Calculated properties

bare α-quartz SiO2(0001), closed by siloxane bridges, band of the N-C stretch of CH3 bonded to N (mixed with the C-C stretch of CH3 bonded to C; rock of CH3 bonded to C; 4 modes per cell) at the reacting site after the step Hf(NEtMe)4 → Hf(NEtMe)3* + NEtMe*, 1.4 nm² cell
functional: r2SCAN+rVV10
remark: the product may have lower forms
⟨d⟩ of the stretching bonds: 1.464 Å
k∥ (Cartesian, interatomic, along the bond): 18.8 eV/Å²
proportion of the band due to the named motion: 25 %

otherwise H-terminated Ge(110), band of the Ge-H stretch of GeH bonded to three Ge (3 modes per cell) at the reacting site after the step H2S(g) → SH* + H* (at two bonded surface atoms (bare Ge and bare Ge)), supercell cross-section 1.4 nm²
functional: r2SCAN+rVV10
remark: the product may have lower forms
⟨d⟩ of the stretching bonds: 1.542 Å
k∥ (Cartesian, interatomic, along the bond): 14.9 eV/Å²

hydroxylated MgO(111), with 13.1 bridging OH per nm², band of the antisymmetric C-H stretch of CH3 bonded to Si (6 modes per cell) at the reacting site after the step O-H* + SiMe3(NMe2) → O-SiMe3* + HNMe2, supercell cross-section 0.9 nm²
functional: PBEsol
remark: the product may have lower forms
⟨d⟩ of the stretching bonds: 1.105 Å

Si(100)-(2×1), with one OH and one H on each dimer, and every OH on the same side of the row, band of the N-C stretch of CH3 bonded to N (mixed with the C-C stretch of CH3 bonded to C; the lower in wavenumber of 2 such; 3 modes per cell) at the reacting site after the step O-H* + Hf(NEtMe)4 → O-Hf(NEtMe)3* + HNEtMe, 1.2 nm² cell
functional: r2SCAN+rVV10
remark: the product may have lower forms
⟨d⟩ of the stretching bonds: 1.454 Å
k∥ (Cartesian, interatomic, along the bond): 19.6 eV/Å²
proportion of the band due to the named motion: 25 %